Calculations on a pair made of the hydrogen interstitial and a magnesium-for-hafnium substitution in monoclinic HfO2 (charge 0, spin 1/2, about C1 symmetry, nucleus: Hf with 7 O at 2.06 to 2.17 Å, 2.06 Å from the atom with the most spin) with PBEsol on HSE06 geometries (remark: this charge is never the stable one) yield a spin-up minus spin-down electron count in the atom's Voronoi cell of -0.013 electrons.